[DFT-r2SCAN] zinc-blende Si0.5Ge0.5 (F-43m, no. 216), substitutional boron impurity at the germanium site (B_{Ge}), ordered phase of the alloy, minimum-energy defect configuration at each q (remark: not checked against measurements): diagonal component of the isotropic elastic dipole tensor, P11 = P22 = P33 (charge state -1, EF at VBM, positive for lattice expansion) = -11.5 eV
[DFT-r2SCAN] Mo, tin on a lattice site (Sn_{Mo}) (remark: the same calculation in PBEsol missed its lab check): diagonal component of the isotropic elastic dipole tensor, P11 = P22 = P33 (positive for lattice expansion) = 6.6 eV
[RPBE] hcp Ru (P63/mmc), Ni on Ru's site (remark: the same calculation in PBEsol missed its lab check): diagonal component of the isotropic elastic dipole tensor, P11 = P22 = P33 (positive for lattice expansion) = -4.1 eV
[DD-r²SCAN] diamond cubic Si (Fd-3m), Pt on Si's site, in its lowest form at each charge: diagonal component of the isotropic elastic dipole tensor, P11 = P22 = P33 (charge state +2, EF at VBM, positive for lattice expansion) = -0.5 eV
[DFT-r2SCAN] CsCl-type AlRu, substitutional germanium impurity at the ruthenium site (Ge_{Ru}) (remark: not checked against measurements): diagonal component of the isotropic elastic dipole tensor, P11 = P22 = P33 (positive for lattice expansion) = 4.5 eV
[DD-r²SCAN] beta-CSi, phosphorus-hydrogen pair (P_{Si}–H_{i}), minimum-energy configuration at every charge state (remark: not checked against measurements): elastic dipole P at charge 0, with Pij = P δij (positive for expansion of the host) = -0.5 eV
[DFT-r2SCAN] BN (F-43m), interstitial Li, in the lowest form on its migration path (remark: not checked against measurements): diagonal component of the isotropic elastic dipole tensor, P11 = P22 = P33 (charge state +1, EF at VBM, positive for lattice expansion) = 14.4 eV
[DFT-PBEsol] Ir, gallium on a lattice site (Ga_{Ir}) (remark: this method missed its lab check): diagonal component of the isotropic elastic dipole tensor, P11 = P22 = P33 (positive for lattice expansion) = 0.0 eV
[DFT-PBEsol] Pt, rhenium on a lattice site (Re_{Pt}) (remark: this method missed its lab check): diagonal component of the isotropic elastic dipole tensor, P11 = P22 = P33 (positive for lattice expansion) = -1.6 eV
[RPBE] bcc Fe (Im-3m), Sb on Fe's site (remark: this method missed its lab check): diagonal component of the isotropic elastic dipole tensor, P11 = P22 = P33 (positive for lattice expansion) = 12.6 eV
[DD-r²SCAN] magnesium oxide (MgO), substitutional cadmium impurity at the magnesium site (Cd_{Mg}), minimum-energy configuration at every charge state (remark: not checked against measurements): elastic dipole P at charge 0, with Pij = P δij (positive for expansion of the host) = 9.9 eV
[DFT-HSE06] zinc-blende InP (F-43m), O on P's site, in its lowest form at each charge: diagonal component of the isotropic elastic dipole tensor, P11 = P22 = P33 (charge state +1, EF at VBM, positive for lattice expansion) = -8.5 eV
[DFT-HSE06] Ge, silicon on a lattice site (Si_{Ge}), minimum-energy configuration at every charge state: elastic dipole P at charge 0, with Pij = P δij (positive for expansion of the host) = -1.6 eV
[DFT-PBEsol] rock-salt ZrN (Fm-3m), interstitial O, in the lowest form on its migration path (remark: not checked against measurements): diagonal component of the isotropic elastic dipole tensor, P11 = P22 = P33 (positive for lattice expansion) = 17.8 eV
[DFT-PBEsol] gallium arsenide (GaAs), magnesium at an interstitial site (Mg_{i}), lowest-energy state along the hop path (remark: a rival form or path lies close; the same calculation in r2SCAN missed its lab check): diagonal component of the isotropic elastic dipole tensor, P11 = P22 = P33 (charge state +2, EF at VBM, positive for lattice expansion) = 9.4 eV
[DFT-r2SCAN] fluorite-type NiSi2, substitutional indium impurity at the silicon site (In_{Si}) (remark: not checked against measurements): diagonal component of the isotropic elastic dipole tensor, P11 = P22 = P33 (positive for lattice expansion) = 8.9 eV